- Cu2O(100) with 5.6 bridging OH per nm² (a model of copper's native oxide), reaction O-H* + Ru(cymene)(chd) → O-Ru(chd)(cymene·H)* (Ru(cymene)(chd) = (1,3-cyclohexadiene)(p-cymene)ruthenium), 1.43 nm² cell: r2SCAN+rVV10 (remark: this method missed its lab check on barriers; a lower path may exist) transition-state level, with the zero of energy at the separated reactants 0.55 eV
- a-C:H (36 at.% H, C96H54), one Kr atom, site: one cell's bottleneck, ring: 21 C, center to nearest atom of undisturbed glass: 1.72 Å, shortest contact: Kr–H 2.11 Å: r2SCAN+rVV10 (remark: the glass is a bond-switching model) hop length d over the migration barrier 2.8 Å, largest net host-atom displacement for the hop across the barrier 1.3 Å, ETS − E(shallower site) for that single hop at coarser settings 0.80 eV, diffusion barrier of that individual hop from its more stable site, with coarser settings 0.98 eV
- hydroxylated α-Al2O3(0001) (15.3 bridging OH/nm²), ordered monolayer of the silanetriol C12H28O3Si (O-H* + R-Si(OH)3 → O-Si(OH)2R* + H2O, R = dodecyl), packing density 3.41 molecules/nm², 2 per supercell: rev-vdW-DF2 (remark: not checked against measurements; the silanes aren't cross-linked) monolayer formation energy per molecule from the uncoated substrate and the vapor (negative values favorable) -1.33 eV, reaction energy per unit area relative to the uncoated surface and gas-phase molecules (negative = favorable) -4.5 eV/nm²
- a-InGaZnO (In:Ga:Zn = 1:1:2), O atom (neighbours Zn at 1.96 Å (which has 4 O), Zn at 1.98 Å (4 O), Zn at 2.01 Å (4 O), In at 2.20 Å (6 O); 2.57 Å from the defect) at an O vacancy (charge 0; the missing O was bonded to 1 Ga and 3 Zn; nearest metals Ga at 1.4 Å, Zn at 1.7 Å, Zn at 2.0 Å, Zn at 2.2 Å and In at 2.9 Å): r2SCAN ΔSCF (remark: not checked against measurements; a learned potential made the glass) ΔBE(O 1s) relative to the O mean in the defect-free film -0.14 eV
- a-Ga2O3, Ga atom (bonded to 5 O at 1.84 to 1.97 Å), sample 1, generated by quenching, no defect introduced: LAK on r2SCAN geometries (remark: such values missed their lab check; a learned potential made the glass) ⁷¹Ga NMR quadrupolar coupling parameter C_Q 18.8 MHz
- methyl-terminated amorphous SiO2 with residual OH (2.8 Si-CH3 and 1.4 OH per nm²), a model of SiOCH, MoO2Cl2 adsorbed on a full inhibitor layer of trimethoxy(propyl)silane (bound by Si(nPr)(OMe)3 + H* → SiC5H13O2* + CH4O; 0.7 per nm²), supercell area of 1.45 nm²: ωB97M-V//r2SCAN+rVV10 (remark: not checked against measurements; one patch of a glass that a learned potential made; the slab may have a lower form) adsorption energy of the intact molecule, negative when bound -0.58 eV
- SiH2N(C(CH3)(NCH3))(CH3)* → Me-amd* + SiH2* on Si-terminated RhSi(011) (MnP-type, b < a < c), Me-amd: N,N'-dimethylacetamidinate: RPBE//rev-vdW-DF2 activation barrier relative to the adsorbed reactant 0.68 eV
- bare Ru(0001) surface, reaction Ta(NMe2)5 → Ta(NMe2)4* + NMe2* (Ta(NMe2)5 = pentakis(dimethylamido)tantalum) at a full inhibitor layer of acetylacetone (enol) (bound by Hacac → C5H7O2* + ½ H2; 2.5 per nm²), 1.57 nm² surface unit cell, gas-phase pressure of 10 Pa: transition-state theory on rev-vdW-DF2//r2SCAN+rVV10 (remark: not checked against measurements; from a constrained structure, not a true saddle; the inhibitors move aside, over an unknown barrier; with estimated vibrations) log10 k_fwd (k_fwd in s⁻¹, adsorbed reactant) at 250 °C -16.9
- ScCd7 (space group Cmcm), r2SCAN structure, axes a < c < b: DFT (PBEsol) ρ₀λ product along a (constant mean free path approximation) 17.6 ×10⁻¹⁶ Ω m², (ρ₀λ)_b, constant mean free path 16.2 ×10⁻¹⁶ Ω m², product of bulk resistivity and electron mean free path for current along c, with constant mean free path 17.0 ×10⁻¹⁶ Ω m², ratio λ/⟨σ⟩ of mean free path to direction-averaged conductivity (constant λ) 16.9 ×10⁻¹⁶ Ω m²
- gas-phase reaction AsH2(tBu) + H2O → AsH(tBu)(OH) + H2: transition-state theory on CCSD(T)//PBE0-D3(BJ) (remark: not checked against measurements; the barrier from the reactants' complex may be much higher) common logarithm of the pseudo-unimolecular rate constant in s⁻¹ at 200 °C with the co-reactant at 100 Pa -24.5, common logarithm of the pseudo-unimolecular rate constant in s⁻¹ at 300 °C with the co-reactant at 100 Pa -19.8, common logarithm of the pseudo-unimolecular rate constant in s⁻¹ at 400 °C with the co-reactant at 100 Pa -16.5
- TaCl5/Si(111):H, with each top-layer Si bonded to a single H, associative (non-dissociative) adsorption at 0.87 nm⁻²: r2SCAN+rVV10 (remark: not checked against measurements) adsorbate binding energy Eb (more negative = stronger binding) -0.39 eV
- rock-salt TiC (space group Fm-3m), migration of the He interstitial, path: the lowest for long-range travel: RPBE (remark: not checked against measurements) activation energy for migration 0.36 eV, migration volume ΔVm = ∂Em/∂P 1.2 Å3, minimum ∂Em/∂ε_biax over orientations, (001) plane, tensile strain positive -160 meV/%, dE_m/dε for in-plane biaxial strain, (001) plane (ε > 0 in tension, max. over orientations) 39 meV/%, lowest (signed) strain coefficient of the migration energy among orientations, under uniaxial tension along [100] -64 meV/%, largest (most positive) strain coefficient of the migration energy among orientations, under uniaxial tension along [100] 96 meV/%
- O-covered Ir(111) (0.25 ML, fcc sites, 2×2), surface O atom (bonded to 3 Ir, and to Si of the adsorbate; 0.1 Å above the adsorbate-free surface's top heavy atom) beside intact adsorbed SiHCl3, adsorbed at a surface density of 0.98 × 10¹⁴ per cm²: PBEsol ΔSCF on r2SCAN+rVV10 geometries (remark: its lab check passed, but had no case like this; partly dissociated, with a bond stretched by over 18%; at best metastable, as a reacted form is lower) Fermi-referenced O 1s XPS binding energy calibrated to a single measured peak 530.89 eV
- KTaO3 in the hexagonal 4H structure, fully relaxed: HSE06 on r2SCAN+rVV10 geometries (remark: not checked against measurements; the 4H hexagonal cell's phonons weren't tested) total energy referenced to the perovskite polymorph 490.8 meV per formula unit
- wurtzite ZnO (space group P63mc), S on O's site next to a vacancy of O, charge 0, atom: O with 4 Zn at 1.96 to 1.97 Å, 3.3 Å from the defect: PBEsol ΔSCF on r2SCAN geometries (remark: such values missed their lab check) ΔBE(O 1s) vs. defect-free bulk -0.04 eV
- clean TiSi2(001) with the C54 structure, reaction Hacac → C5H7O2* + H* (by C-H scission, with further changes of bonds; Hacac = acetylacetone (enol)), 1.57 nm² surface unit cell, gas-phase pressure of 10 Pa: transition-state theory on r2SCAN+rVV10 (remark: this method missed its lab check on sticking probabilities; assumes that the H is carried off; other bonds change too; the slab has a lower form; with estimated vibrations) log10 of the site-normalized net reaction rate in s⁻¹ at 150 °C, with competing channels neglected -3.8, log10 of the site-normalized net reaction rate in s⁻¹ at 250 °C, with competing channels neglected -0.8, log10 of the site-normalized net reaction rate in s⁻¹ at 350 °C, with competing channels neglected 1.2, log10 of the site-normalized net reaction rate in s⁻¹ at 450 °C, with competing channels neglected 2.6
- Ta2N (space group P-31m), W migration by the interstitial mechanism: DFT (r2SCAN) (remark: not checked against measurements; a lower, disordered structure isn't counted) activation energy for migration within the (001) plane 1.02 eV, activation energy for migration in three dimensions 1.23 eV, dissolution energy of W at the rate-limiting saddle point (reference: bulk tungsten) 10.08 eV
- a Si dangling bond (backed by two N and one O) near the interface of Si2N2O on Si(001), 3.4 Å into the amorphous Si2N2O from interface 2, total charge 0, reaction: Si-H + H2O → Si-OH + H2: DFT (r2SCAN) (remark: one path at one site in one model; not checked against measurements) ΔE‡ (forward) 1.78 eV, activation energy of the reverse reaction 2.31 eV, ΔE_rxn -0.53 eV
- bare W(110) surface, reaction MoCl5 → MoCl4* + Cl* at a full inhibitor layer of butanethiol (bound by BuSH → C4H9* + S* + ½ H2; 2.7 per nm²), less one molecule per cell,, supercell area of 1.48 nm²: r2SCAN+rVV10 (remark: an unconfirmed saddle) Mo–Cl distance between the reacting atoms in the transition state 3.68 Å, Mo–W distance between the reacting atoms in the transition state 2.84 Å, Cl–W distance between the reacting atoms in the transition state 2.47 Å
- amorphous In-Ga-Zn oxide (In:Ga:Zn = 1:3:6), Ga atom (with a share of the trapped electrons; neighbours O at 1.86, 1.89 and 1.91 Å; nearest metal Ga at 2.50 Å; 1.34 Å from the defect) at an O vacancy (charge 0; the missing O was bonded to 2 Ga and 1 Zn; nearest metals Ga at 1.3 Å, Ga at 1.7 Å, Zn at 2.3 Å, Ga at 3.1 Å and Zn at 3.1 Å): DFT (r2SCAN) (remark: not checked against measurements; a learned potential made the glass; with the core hole its sign may differ) Ga 1s binding energy shift in the initial-state approximation, relative to the Ga mean in the pristine film 0.07 eV, initial-state ΔBE(Ga 1s) vs. the same atom without the defect 0.10 eV
- Cu (space group Fm-3m), under (110)[1-10] shear, all other stress components relaxed: DFT (r2SCAN) strain energy at 15.8% shear strain 19.6 meV atom⁻¹, strain energy at 17.5% shear strain 22.7 meV atom⁻¹
- the reactant complex of the gas-phase abstraction ScCl3 + H → ScCl2 + HCl, doublet: ωB97X-D3(BJ) Sc-Cl bond length (bond that breaks during the reaction) 2.35 Å, Sc–Cl Mayer BO (bond cleaved in the reaction) 0.85, hydrogen–chlorine distance for the bond that the reaction forms 1.93 Å, H-Cl MBO (bond formed on reaction) 0.26
- La3In4Ge (space group I4/mcm), after r2SCAN structural relaxation: r2SCAN with spin–orbit coupling + Boltzmann transport with a constant mean free path (remark: not checked against measurements) transverse orbital magnetoresistance Δρ/ρ at Bλ = 100 T nm (averaged over three axes) 5.7 %, transverse orbital magnetoresistance Δρ/ρ at Bλ = 1000 T nm (averaged over three axes) 110 %, longitudinal orbital MR ratio [ρ(B) − ρ(0)]/ρ(0) at Bℓ = 100 T nm, three-axis mean 3.2 %, longitudinal orbital MR ratio [ρ(B) − ρ(0)]/ρ(0) at Bℓ = 1000 T nm, three-axis mean 41 %
- the gas-phase reaction As(NiPr2)3 → AsH(NiPr2)2 + iPrN=CMe2: transition-state theory on PBE0-D3(BJ) (remark: not checked against measurements) log10 of the first-order rate coefficient at the high-pressure limit, in s⁻¹, at 200 °C -14.4, log10 of the first-order rate coefficient at the high-pressure limit, in s⁻¹, at 300 °C -9.5, log10 of the first-order rate coefficient at the high-pressure limit, in s⁻¹, at 400 °C -6.0